LaMg2NbN4 (I-42m) was studied in DFT-r2SCAN, where its formation energy from the elements equals -1.28 eV per atom. rhombohedral InAlTe2 (R3m, no. 160) was studied in r2SCAN+rVV10, where its computed Kane energy at the minimum direct band gap equals 2.14 eV. Within DFT-r2SCAN, Ca4HoO(BO3)3 (Cm) is found to have a formation energy from the elements of -3.24 eV per atom. Within r2SCAN, Reuss's bound at 300 K, orthorhombic Er2SiO4Se (Pbcm, no. 57) is found to have a Reuss bulk modulus K_R at room temperature (r2SCAN) of 117.6 GPa. the alpha-PbO2-type titanium(IV) oxide (021) surface was studied in DFT-r2SCAN, where its surface formation energy equals 1.12 J m⁻². As measured, TiO2 (rutile, P42/mnm) has a mean surface energy of 2.2 J/m² (anhydrous surface). Within r2SCAN+U, CsCuO2 (I41/amd) is found to have a net magnetic moment μ of 0.00 μ_B/atom. Within DFT-r2SCAN, the orthorhombic GdBiFe2O6 (010) surface (Pmn2_1, no. 31) is found to have a surface formation energy of 0.82 J m⁻². monoclinic TiTaO3N (P2_1, no. 4) was studied in r2SCANh, where its net magnetic moment μ equals 0.00 μ_B/atom. Within DFT-r2SCAN, pyrochlore lutetium dititanate is found to have a formation energy from the elements of -3.60 eV per atom. Within r2SCAN+rVV10, the tetragonal TeSeO4 (201) surface (P4_2/m, no. 84) is found to have an ionization energy of 7.45 eV. Within DFT-r2SCAN, ZrPtBe (Pnma) is found to have a formation energy from the elements of -0.91 eV per atom. orthorhombic Tl2HgSe2 (Cmc2_1, no. 36) was studied in r2SCAN+rVV10, where its computed electronic band gap equals 1.00 eV.